First-principles data

At the HSE06 + SOC level, electrons in NaCl·2H2O in P21/c shows an absolute Seebeck coefficient S(T = 900 K) at doping level N = 1e+18 cm⁻³ of -542 uV/K, an absolute Seebeck coefficient S(T = 900 K) at doping level N = 1e+19 cm⁻³ of -345 uV/K and an absolute Seebeck coefficient S(T = 900 K) at doping level N = 1e+20 cm⁻³ of -162 uV/K.
According to r²SCAN+U, Y2MgMnO6 in P21/c has an Y root mean square displacement (1D RMSD) at 0 K of 0.035 Å, a Mg root mean square displacement (1D RMSD) at 0 K of 0.047 Å, a Mn root mean square displacement (1D RMSD) at 0 K of 0.033 Å and an O root mean square displacement (1D RMSD) at 0 K of 0.053 Å.
According to r²SCAN + SOC, free holes in lithium metaborate in I-42d has an absolute Seebeck coefficient S(T = 900 K) at doping level N = 1e+18 cm⁻³ of 876 uV/K, an absolute Seebeck coefficient S(T = 900 K) at doping level N = 1e+19 cm⁻³ of 677 uV/K, an absolute Seebeck coefficient S(T = 900 K) at doping level N = 1e+20 cm⁻³ of 480 uV/K and an absolute Seebeck coefficient S(T = 900 K) at doping level N = 1e+21 cm⁻³ of 286 uV/K.
At the r2SCAN level, kesterite-type copper magnesium tin selenide shows an rms vibrational amplitude of selenium in the c direction at 298 K of 0.109 Å and an rms displacement of Se perpendicular to c at 298 K of 0.107 Å.
At the r2SCAN level, bilayer calcium ruthenate in Cmc21 (remark: In frozen waves, with the same functional and other k-points, the mode nearest to the one at 399i cm⁻¹ lies at 101, so that frequency is doubtful) shows a bulk modulus of 166 GPa.
At the r²SCAN+rVV10 and r²SCAN level, MoW3Se2S6 in P3m1 shows a maximum longitudinal piezoelectric stress coefficient of 0.04 C/m2, a highest longitudinal piezoelectric charge constant d of 0.2 pC/N, a largest shear piezoelectric modulus d of 0.5 pC/N, a magnitude of the piezoelectric charge constant under hydrostatic pressure of 0.1 pC/N, a maximum longitudinal g coefficient of 1.9 mV m/N and a maximum k_t² of 0.0 %.
At the HSE06 level, NbGd3O7 in P-1 shows an ε_∞ of 4.31, a refr. index of 2.08, an optical anisotropy Δn of 0.062, a sub-bandgap reflectance of 0.122 and an electronic polarizability of 18.9 Å³ per formula unit.
At the r2SCAN level, Sn2Ba3 in P43212 (remark: without LO-TO splitting) shows a maximum zone-center phonon frequency (no LO-TO splitting) of 143 cm⁻¹.